DFT-r2SCAN gives a pair of substitutional Rh and F atoms on the Cu sublattice of copper (Fm-3m, cubic) (supercell of 108 sites, pair 2.93 Å apart on sites 2.53 Å apart, no host atom adjacent to both) a shortest F-Cu interatomic distance of 2.17 Å and an off-center displacement of F of 0.44 Å.